First-principles data

Task: estimate the r2SCAN+U result for CoPO4 (cobalt(III) phosphate) in No. 29.
Answer: effective density of valence states at 300 K 8.3e+20 per cm³, distance to the next valence band of its spin 0.00 eV and distance to the valence top of the other spin 0.03 eV

Task: estimate the r2SCAN meta-GGA result for AmS2O9 in No. 2.
Answer: effective density of valence states at 300 K 7.8e+20 per cm³, distance to the next valence band of its spin 0.06 eV and distance to the valence top of the other spin 0.02 eV

Q: What does r2SCAN meta-GGA give for Y2Ag2US6 in No. 12?
A: The effective density of valence states at 300 K is 2.5e+20 per cm³, the distance to the next valence band of its spin is 0.05 eV and the distance to the valence top of the other spin is 1.14 eV.

Task: estimate the r2SCAN+U result for Li4MnPdO6 in No. 5.
Answer: effective density of valence states at 300 K 1.2e+20 per cm³, distance to the next valence band of its spin 0.23 eV and distance to the valence top of the other spin 0.04 eV

Task: estimate the r2SCAN+U result for Fe3CrSn2(PO4)6 in No. 146.
Answer: effective density of valence states at 300 K 3.7e+20 per cm³, distance to the next valence band of its spin 0.79 eV and distance to the valence top of the other spin 0.06 eV

Q: What does r2SCAN+U give for MgTiV(PO4)3 in No. 9?
A: The effective density of valence states at 300 K is 2.2e+20 per cm³, the distance to the next valence band of its spin is 0.02 eV and the distance to the valence top of the other spin is 1.86 eV.

Q: What does r2SCAN+U+rVV10 give for KSrCrBr6 in No. 163?
A: The effective density of valence states at 300 K is 1.2e+21 per cm³, the distance to the next valence band of its spin is 0.00 eV and the distance to the valence top of the other spin is 0.03 eV.

Q: What does r2SCAN+rVV10 give for KVBrCl6 in No. 5?
A: The effective density of valence states at 300 K is 3.2e+20 per cm³, the distance to the next valence band of its spin is 0.56 eV and the distance to the valence top of the other spin is 0.62 eV.

Q: What does r2SCAN+rVV10 give for RbScPuCl6 in P-31c?
A: The effective density of valence states at 300 K is 1.9e+21 per cm³ and the distance to the next valence band of its spin is 0.00 eV.

Task: estimate the r2SCAN meta-GGA result for Nd2MgRuO6 in No. 14.
Answer: effective density of valence states at 300 K 5.8e+20 per cm³, distance to the next valence band of its spin 0.00 eV and distance to the valence top of the other spin 0.47 eV

Task: estimate the r2SCAN+U result for BaHgNiF6 in No. 163.
Answer: effective density of valence states at 300 K 4.3e+21 per cm³, distance to the next valence band of its spin 0.00 eV and distance to the valence top of the other spin 0.07 eV

Q: What does r2SCAN meta-GGA give for Ga2GeV12S24 in No. 44?
A: The effective density of valence states at 300 K is 1.4e+20 per cm³, the distance to the next valence band of its spin is 0.00 eV and the distance to the valence top of the other spin is 0.24 eV.

Task: estimate the r2SCAN+rVV10 result for Cs2NaGdP2 in No. 72.
Answer: effective density of valence states at 300 K 3.2e+19 per cm³, distance to the next valence band of its spin 0.29 eV and distance to the valence top of the other spin 0.19 eV

Q: What does r2SCAN meta-GGA give for Yb2Te4O11 in No. 15?
A: The effective density of valence states at 300 K is 9e+19 per cm³, the distance to the next valence band of its spin is 0.06 eV and the distance to the valence top of the other spin is 0.04 eV.

Q: What does r2SCAN meta-GGA give for K2CaPu3O12 in C2/m?
A: The effective density of valence states at 300 K is 1.2e+21 per cm³, the distance to the next valence band of its spin is 0.29 eV and the distance to the valence top of the other spin is 0.52 eV.

Q: What does r2SCAN+rVV10 give for Ba2CeNpS6 in No. 14?
A: The effective density of valence states at 300 K is 5.7e+19 per cm³, the distance to the next valence band of its spin is 0.00 eV and the distance to the valence top of the other spin is 0.62 eV.

Task: estimate the r2SCAN+U+rVV10 result for KAg2VCl6 in No. 146.
Answer: effective density of valence states at 300 K 9.3e+20 per cm³, distance to the next valence band of its spin 0.00 eV and distance to the valence top of the other spin 0.05 eV

Task: estimate the r2SCAN+rVV10 result for CuMg3Cl8 in C2/m.
Answer: effective density of valence states at 300 K 1.9e+20 per cm³ and distance to the next valence band of its spin 0.24 eV

Q: What does r2SCAN+U give for Cs2NaCrO4 in No. 4?
A: The effective density of valence states at 300 K is 5.3e+20 per cm³, the distance to the next valence band of its spin is 0.00 eV and the distance to the valence top of the other spin is 2.40 eV.

Q: What does r2SCAN+rVV10 give for C30H24MnN4O8 in P-1?
A: The effective density of valence states at 300 K is 6.7e+20 per cm³, the distance to the next valence band of its spin is 0.28 eV and the distance to the valence top of the other spin is 1.74 eV.

Task: estimate the r2SCAN+U result for Fr3MoF8 in No. 121.
Answer: effective density of valence states at 300 K 1.1e+21 per cm³, distance to the next valence band of its spin 1.50 eV and distance to the valence top of the other spin 1.59 eV

Task: estimate the r2SCAN+rVV10 result for C12H16N4NiO4S in No. 15.
Answer: effective density of valence states at 300 K 3.1e+20 per cm³, distance to the next valence band of its spin 0.00 eV and distance to the valence top of the other spin 0.33 eV

Task: estimate the r2SCAN meta-GGA result for Na3Sc2USe6 in No. 12.
Answer: effective density of valence states at 300 K 2.4e+20 per cm³, distance to the next valence band of its spin 0.00 eV and distance to the valence top of the other spin 1.86 eV

Task: estimate the r2SCAN+U result for RbFePdF6 in No. 149.
Answer: effective density of valence states at 300 K 1.1e+21 per cm³, distance to the next valence band of its spin 0.00 eV and distance to the valence top of the other spin 0.28 eV